Computed values

Task: estimate the transition-state theory on rev-vdW-DF2//r2SCAN+rVV10 result for the etch step (*O)2HfF2 + HCl(g) → (*O)HfClF2···*OH (HCl adding across the Hf-O back bond; once the site has reacted with 1 HF; Hf in place of the reacting Si atom; the site also has a dative bond to *OH) on α-cristobalite SiO$_{2}$(101) slab terminated by 4.9 single Si–OH groups per nm² of surface (1.63 nm² surface cell) (remark: r2SCAN+rVV10 missed its lab check on barriers).
Answer: decadic logarithm of the barrier-crossing frequency per vacant site in s⁻¹ from the gas at 1 Torr and 250 °C 4.4, decadic logarithm of the barrier-crossing frequency per vacant site in s⁻¹ from the gas at 1 Torr and 600 °C 3.8, log10 of the rate constant in s⁻¹ for reaction from the adsorbed state at 25 °C 10.1, log10 of the rate constant in s⁻¹ for reaction from the adsorbed state at 250 °C 11.1 and log10 of the rate constant in s⁻¹ for reaction from the adsorbed state at 600 °C 11.6

Task: estimate the transition-state theory on RPBE//r2SCAN+rVV10 result for the reaction SiHCl3(g) + H* → SiHCl2* + HCl(g) (exchange with a surface group; the two bonds swap partners) at a surface Si atom on H-covered Si(001)-2×1 (2.36 nm² cell) (remark: not checked against measurements).
Answer: log10 of the number of barrier crossings per second per free site from the gas at 1 Torr, 400 °C -17.9, log10 of the number of barrier crossings per second per free site from the gas at 1 Torr, 600 °C -13.2, log10 of the number of barrier crossings per second per free site from the gas at 1 Torr, 800 °C -10.3 and log10 of the number of barrier crossings per second per free site from the gas at 1 Torr, 1000 °C -8.2